YScTa2O8 [P1] was studied in DFT (PBE) (remark: doubtful: it includes the strain energy of another functional's geometry), where its mixing energy relative to YTaO4 and ScTaO4 in the P21 structure equals 8.132 meV per atom.